Computed values

According to r2SCAN+rVV10 with HSE06 band edges, R-3m SrCN2(01-12) on P-3m1 BaMg2P2(0001) has a valence offset (film less substrate) of -2.28 eV and a conduction offset (film less substrate) of 0.37 eV.
At the r2SCAN+rVV10 with HSE06 band edges level, SiO₂(001) [P4₁2₁2] with a cubic BaS(100) overlayer shows a valence offset (film less substrate) of 3.23 eV and a conduction offset (film less substrate) of -1.26 eV.
According to r2SCAN+rVV10 with HSE06 band edges, monoclinic Al₂O₃(100) with a tetragonal BaTe₃(001) overlayer has a valence offset (film less substrate) of 1.44 eV and a conduction offset (film less substrate) of -3.82 eV.
At the r2SCAN+rVV10 with HSE06 band edges level, tetragonal SrWO₄(112) with a rhombohedral InSe(0001) overlayer shows a valence offset (film less substrate) of 2.58 eV and a conduction offset (film less substrate) of -2.24 eV.
At the r2SCAN+rVV10 with HSE06 band edges level, Pmc21 AlGaN2(100) [wurtzite (11-20)] on Fm-3m ZrO2(110) shows a valence offset (film less substrate) of 1.74 eV and a conduction offset (film less substrate) of 1.13 eV.
According to r2SCAN+rVV10 with HSE06 band edges, trigonal Te(101̄0) with an orthorhombic BaCeO₃(001) overlayer has a valence offset (film less substrate) of -2.40 eV and a conduction offset (film less substrate) of 1.08 eV.
According to r2SCAN+rVV10 with HSE06 band edges, orthorhombic SrY₂O₄(100) with a rhombohedral KYS₂(0001) overlayer has a valence offset (film less substrate) of 1.19 eV and a conduction offset (film less substrate) of -0.86 eV.
At the r2SCAN+rVV10 with HSE06 band edges level, cubic C(111) with a hexagonal BN(0001) overlayer shows a valence offset (film less substrate) of 1.08 eV and a conduction offset (film less substrate) of 1.29 eV.
At the r2SCAN+rVV10 with HSE06 band edges level, tetragonal MgSiAs₂(110) with a trigonal La₂O₃(0001) overlayer shows a valence offset (film less substrate) of -1.88 eV and a conduction offset (film less substrate) of 1.64 eV.
At the r2SCAN+rVV10 with HSE06 band edges level, Pm-3m RbCaF3(100) on Pnnm In4Te3(010) shows a valence offset (film less substrate) of -5.49 eV and a conduction offset (film less substrate) of 2.76 eV.
According to r2SCAN+rVV10 with HSE06 band edges, tetragonal ZnSiAs₂(101) with a tetragonal Ba₂ZnN₂(001) overlayer has a valence offset (film less substrate) of -0.06 eV and a conduction offset (film less substrate) of -0.57 eV.
According to r2SCAN+rVV10 with HSE06 band edges, Pnnm RuSb2(110) on F-43m TaRuSb(110) has a valence offset (film less substrate) of 0.08 eV and a conduction offset (film less substrate) of -0.65 eV.